bare a-HfO2, tricarbonyl(trimethylenemethane)ruthenium adsorbed on a full inhibitor layer of aniline (bound by aniline → C6H6N* + H*; 1.7 per nm²), 1.19 nm² of surface per supercell | optB88-vdW//r2SCAN+rVV10 (remark: not checked against measurements; one patch of a glass that a learned potential made) | molecular ΔE_ads (negative for binding) -0.93 eV
clean distorted cubic-phase TaN(100), reaction [C4H12NSi]* + Hf(NMe2)4 → NMe2* + [C4H12NSi]Hf(NMe2)3* (Hf(NMe2)4 = tetrakis(dimethylamido)hafnium) at a full inhibitor layer of bis(dimethylamino)dimethylsilane (bound by SiMe2(NMe2)2 → SiC4H12N* + C2H6N*; 1.3 per nm²), 1.54 nm² periodic slab, gas held at 10 Pa | transition-state theory on r2SCAN+rVV10 (remark: not checked against measurements; from a constrained structure, not a true saddle; its electronic state is in doubt; the final products' energy is unknown; the ideal slab's distortion is peculiar to this cell; with estimated vibrations) | log10(r_net / s⁻¹) per site at 150 °C, competing reactions neglected -37.1 | log10(r_net / s⁻¹) per site at 250 °C, competing reactions neglected -31.6 | log10(r_net / s⁻¹) per site at 350 °C, competing reactions neglected -27.9